Simulation summary

MoCl5 on an a-HfO2 slab with a surface density of 6.7 F per nm², coverage 0.84 per nm², intact by r2SCAN+rVV10 (remark: partly dissociated, with a bond stretched by over 18%; one small patch, and a learned potential made the glass; the surface is metastable, as it has a lower form; a bond of the surface opens) => shortest bond from adsorbate Cl to surface Hf 2.60 Å, shortest bond from adsorbate Mo to surface O 1.73 Å, largest change in Mo-Cl bond length on adsorption 0.534 Å